According to optB88-vdW, Li3Te2 (P4mm) has a D(E) averaged from about 0.2 eV below to about 0.2 eV above E_F of 0.397 states/eV per atom. At the r²SCAN level, YHfAg4 (Cmmm) shows a D(E) averaged from about 0.2 eV below to about 0.2 eV above E_F of 0.305 states/eV per atom, an isotropically averaged Drude plasma energy of 3.021 eV and an orientationally averaged ρλ figure of merit of 29.42 10⁻¹⁶ Ω m². At the HSE level, CuCoPd2As2 (P-4m2) shows a D(E) averaged from about 0.2 eV below to about 0.2 eV above E_F of 0.433 states/eV per atom, a spin polarisation near the Fermi level of -5.40 % and a largest on-site spin moment of 2.035 μ_B. At the SCAN level, SrAuGa3 (I4mm) (on the lattice of SrNiGa3) shows a D(E) averaged from about 0.2 eV below to about 0.2 eV above E_F of 0.330 states/eV per atom. At the HISS level, Y2BiO2 (I4/mmm) (+3% uniaxial strain along [100]) shows a D(E) averaged from about 0.2 eV below to about 0.2 eV above E_F of 0.104 states/eV per atom and a σ (uniaxial, tension positive) of 3.081 GPa. According to DFT-LDA, Sn3InO (Pm-3m) (+1% biaxial strain in the (001) plane) has a D(E) averaged from about 0.2 eV below to about 0.2 eV above E_F of 0.392 states/eV per atom, a strain energy per atom of 1.575 meV/atom and an average in-plane stress (tensile positive) of 1.249 GPa. At the HSEsol level, Ta2NbWRu2 (Cmmm) (at 20 GPa) shows a D(E) averaged from about 0.2 eV below to about 0.2 eV above E_F of 0.347 states/eV per atom. According to HISS, Ca3La2 (R-3m) (at 8 GPa) has a D(E) averaged from about 0.2 eV below to about 0.2 eV above E_F of 0.786 states/eV per atom.